Formula & Symmetry & Case & Method & Remark & Magnetic moment [μ_B/atom] \\
\hline
Cs2NaSmCl6 & Fm-3m & at 4 GPa & r2SCAN meta-GGA & - & 0.5 \\
Mn4Pt5 & I4/mmm & - & r2SCAN meta-GGA & - & 2.0 \\
Co₄NiPt₄Cu & Cm & - & HSE06 hybrid DFT & - & 1.0 \\
VFeCoGa & F4̄3m & - & PBEsol+SOC & - & 0.2 \\
manganese(II) nitride (Mn₃N₂) & I4/mmm & +3% uniaxial strain along [001] & GGA-PBEsol & not the ground state & 1.3 \\
Co5Pd & P4/mmm & +3% biaxial strain in the (110) plane & DFT-LDA & - & 1.4 \\
CoAg₃ & Pm3̄m & - & r2SCAN meta-GGA & doubtful & 0.5 \\
GdLaO₃ & P6₃/mmc & - & r2SCAN meta-GGA & - & 1.4 \\
Fe4CoNi15 & P4/mmm & at 6 GPa & HSE06 hybrid DFT & - & 1.4 \\
MgVI₄ & C2/m & spins parallel & rev-vdW-DF2 & - & 0.5 \\
MoNbSeTe₃ & P3m1 & on the lattice of MoVSeTe3 & SOGGA & - & 0.0 \\
HfFe₄Zr & F4̄3m & -2% uniaxial strain along [001] & GGA-PBEsol & - & 1.0 \\
C₈H₁₂Cl₄N₄O₂V₂ & P1̄ & - & HSE06+D3 & - & 0.1 \\
Co4PtPd2Ni3 & P4mm & - & PBEsol+SOC & - & 1.0 \\
Hf4Ir2Co & R-3m & - & GGA-PBEsol & - & 0.1 \\
uranium antimonide (USb) & P6₃/mmc & started as wurtzite & MS0 & - & 1.5 \\
MoRu₄Co₃ & Cmm2 & at 3 GPa & GGA-PBEsol & - & 0.2 \\
CoPt₂Pd₂ & I4/mmm & at 15 GPa & v2-sregTM & - & 0.6 \\
Zr₂TiAg₃ & P4/mmm & on the lattice of Zr2TiZn3 & HSE06 hybrid DFT & - & 0.5 \\
Ba₆Re₂N₆O & R3̄ & - & BLYP & - & 0.0 \\
CdMnSe2 & Cm & -1.6% biaxial strain in the (001) plane & DFT-LDA & - & 0.0 \\
BaNiS₂O₈ & R3̄ & - & DFT-LDA & - & 0.2 \\
FeIn₄ & Im3̄m & spins parallel & r2SCAN meta-GGA & - & 0.4 \\
Co4Pd & I4/mmm & -0.75% biaxial strain in the (100) plane & GGA-PBEsol & - & 1.4 \\